First-principles data

PBEsol run on trigonal Hf6CN2 (P-31m, #162) finished: bulk elastic modulus = 171 GPa
PBEsol run on monoclinic Pt5Pd3Cr2 (Pm, #6), magnetic ordering: ferromagnetic finished: mean atomic volume = 14.4 Å³ per atom